Calculated properties

According to r2SCAN, anatase HfO2 (space group I41/amd) (at 300 K) has a lattice thermal conductivity along the a axis of 20 W m-1 K-1, a κph ∥ b of 20 W m-1 K-1 and a κL along c of 8.5 W m-1 K-1. When HfO2 (monoclinic, P21/c) is measured, the thermal conductivity is 1.14 W/(m K). When HfO2 (phase not stated) is measured, the thermal conductivity is 1.1 W/(m K) (298 K).